First-principles data

Fe8ZnZr3 (R3m, No. 160), FM ordering / PBEsol / formation energy -0.26 eV per atom
Al6STe2 (C2/m, No. 12) / mBEEF (remark: doubtful: it includes the strain energy of another functional's geometry) / formation energy 0.00 eV per atom